Q: What does r²SCAN+rVV10 give for a C atom (in C2H5O; bonded to 2 H, O and C) of reacted EtOH (split into C2H5O (on Zr) and H (on O)) on clean (001)-oriented monoclinic ZrO2 surface (coverage 0.93 × 10¹⁴ cm⁻²) (remark: the surface is metastable, as it has a lower form; other products may be lower)?
A: The d(C–H) is 1.10 Å, the d(C–O) is 1.42 Å, the bonded C–C distance is 1.51 Å and the z coordinate relative to the highest non-hydrogen atom of the slab without adsorbate is 1.9 Å.

Q: What does r²SCAN+rVV10 give for a C atom (in C9H17N2Zr; bonded to H, 2 C and Zr; one of 5 alike) of reacted ZrCp(NMe2)3 (split into C9H17FN2Zr (with F from the slab, on F) and C2H6N (on Si)) on Si(100)-(2×1) with the dangling bond of every dimer atom saturated by one F (coverage 0.85 × 10¹⁴ cm⁻²) (remark: other products may be lower)?
A: The d(C–H) is 1.08 Å, the min. C-C bond distance is 1.41 Å, the longest C-C bond distance is 1.42 Å, the d(C–Zr) is 2.51 Å and the z coordinate relative to the highest non-hydrogen atom of the slab without adsorbate is 2.7 Å.

Q: What does r²SCAN+rVV10 give for a C atom (bonded to H and 2 C) of intact adsorbed hexafluoroacetylacetone (enol) on aminated m-HfO2(001) with 3.8 bridging NH2/nm² and 3.8 bridging OH/nm² (coverage 0.95 × 10¹⁴ cm⁻²) (remark: the surface is metastable, as it has a lower form; at best metastable, as a reacted form is lower; a bond of the surface opens)?
A: The d(C–H) is 1.08 Å, the min. C-C bond distance is 1.34 Å, the longest C-C bond distance is 1.51 Å and the z coordinate relative to the highest non-hydrogen atom of the slab without adsorbate is 2.5 Å.